Computed values

TiTaCSi (R3m)
functional: GGA-PBE
formation energy from the elements: -0.6 eV per atom

Zr2SnPtS8 (C2/m), under biaxial strain of -1.2% in the (100) plane
functional: GGA-PBE
d_max from Sn to its first coordination shell: 2.699 angstrom
lattice strain Δd/d0 of the (100) planes: 1.121 %

TiCoNi2Ge4 (Pm)
functional: revPBE
remark: doubtful: it includes the strain energy of another functional's geometry
formation energy from the elements: -0.2 eV per atom

CuMgSe2 (R3m)
functional: GGA-PBEsol
atomic volume: 23 A^3/atom

Au2BiScO4 (P-3m1)
functional: HSE
calculated band-gap energy: 2.2 eV

BaSrTi2O6 (Pm), under biaxial strain of -1.6% in the (100) plane
functional: rigid-ion Morse (force field)
remark: doubtful
strain energy Es: 4.682 meV atom⁻¹
mean in-plane stress (negative in compression): -3.926 GPa

SnO, free-standing 2D crystal
functional: GGA-PBE
ionization energy: 5.4 eV

GeSiO4 (Cmmm), under biaxial strain of -1% in the (001) plane
functional: GGA-PBEsol
atomic volume: 9 A^3/atom

PbAl2ZrO6 (R32)
functional: MACE-MPA-0 (machine-learned potential)
remark: without LO-TO splitting
maximum zone-center phonon frequency (no LO-TO splitting): 739 cm⁻¹

CoNi2TeO6 (R3)
functional: PET-OMat-S (machine-learned potential)
shear modulus (VRH average): 71.02 GPa
Young's modulus (Voigt–Reuss–Hill average): 184.6 GPa
elastic stiffness c11: 275.5 GPa
elastic stiffness c12: 117.2 GPa
elastic stiffness c13: 95.60 GPa
elastic stiffness c33: 227.5 GPa

ScLuF6 (P2/m)
functional: GGA-PBEsol
mass density: 5.404 g/cc
mean distance to the closest neighbouring atom: 2.134 angstrom
a: 4.158 angstrom
length of lattice vector b: 3.780 angstrom
c-axis lattice parameter: 6.527 angstrom
cell angle beta (conventional cell): 90.22 deg

O3-NaCoO2
functional: PBE+U
lowest optical phonon frequency at Γ (imaginary shown as negative): 204.8 cm⁻¹

PI3 (R-3), uniaxial [1-100] strain of -1.5%, laterally clamped
functional: PBEsol+D3(BJ)
calculated smallest direct gap: 2.112 eV

Cd5Se2Te3 (I-4m2), +3.6% shear, axes [110] and [001]
functional: GGA-PBEsol
strain energy Es: 2.571 meV atom⁻¹
shearing stress (τ): 0.723 GPa

Pb6SnSe7 (I4/mmm), +2% axial strain in the [001] direction
functional: MACE-MPA-0 (machine-learned potential)
strain energy Es: 3.228 meV atom⁻¹
uniaxial stress (tension positive): 1.663 GPa

HfPtS2Te2, free-standing 2D crystal
functional: optB86b-vdW
mean density of states in a window of roughly ±0.2 eV centred on EF: 0.298 states/eV per atom

In2PAs (R3m), (11-20) in-plane biaxial strain of +2.4%, no out-of-plane cell relaxation
functional: GFN1-xTB (tight binding)
strain energy Es: 12.33 meV atom⁻¹
mean in-plane stress (negative in compression): 2.890 GPa

4H-Ge, under biaxial strain of +2.4% in the (0001) plane
functional: GGA-PBE
remark: doubtful
strain energy Es: 11.36 meV atom⁻¹

WMoSe4, free-standing 2D crystal, under an in-plane biaxial strain of +4.5%
functional: DFT-LDA
mean distance to the closest neighbouring atom: 2.537 angstrom
separation of the outermost nuclei along the surface normal: 3.226 angstrom
shortest W–X distance (X in the first shell): 2.535 angstrom
d_max from W to its first coordination shell: 2.541 angstrom

AlSb (Pa-3)
functional: LAK
harmonic average of the effective mass of holes over crystal directions: 0.116 m0
experimental value: AlSb (F-43m): hole mass = 0.4 m_e

B1 HfN
functional: GGA-PBE
formation energy from the elements: -1.7 eV per atom
experimental value: formation enthalpy = -1.94 eV/atom (298 K)

ZrTi2PdSi4 (Pm), under biaxial strain of +1.5% in the (010) plane
functional: GGA-PBEsol
mean density of states in a window of roughly ±0.2 eV centred on EF: 0.658 states/eV per atom
strain energy Es: 4.604 meV atom⁻¹
mean in-plane stress (negative in compression): 3.052 GPa

Cs3MnNi2F9 (P6_3/mmc)
functional: PBE+U
atomic volume: 17 A^3/atom

YNi2B (P6222)
functional: GGA-PBE
formation energy from the elements: -0.5 eV per atom

MgAl3 (Cmmm), +3% biaxial strain in the (001) plane
functional: GGA-PBEsol
atomic volume: 18 A^3/atom

AuCuSn2 (P-3m1)
functional: GGA-PBEsol
mean density of states in a window of roughly ±0.2 eV centred on EF: 0.321 states/eV per atom
average vF: 11.32 10⁵ m/s
shear modulus (VRH average): 31.94 GPa
Young's modulus (Voigt–Reuss–Hill average): 85.95 GPa
elastic stiffness c11: 122.5 GPa
elastic stiffness c12: 82.52 GPa

W4S7Se (Pm), +1% axial strain in the [010] direction
functional: GGA-PBE
harmonic average of the effective mass of holes over crystal directions: 0.655 m0

BiTiO3 (Pm-3m)
functional: GGA-PBEsol
bulk modulus B0: 194 GPa

Pt2Pd2GeSi3 (Pm), -2.25% axial strain in the [010] direction
functional: rSCAN
mean density of states in a window of roughly ±0.2 eV centred on EF: 0.272 states/eV per atom

NbWB4 (P-6m2)
functional: PET-OMat-S (machine-learned potential)
elastic stiffness c44: 214.5 GPa

Cd5SSe3Te (Imm2)
functional: GGA-PBE
harmonic average of the effective mass of holes over crystal directions: 0.156 m0

Zr2Sn2S7Se (P3m1), under 1 GPa
functional: GGA-PBE
harmonic average of the effective mass of holes over crystal directions: 0.276 m0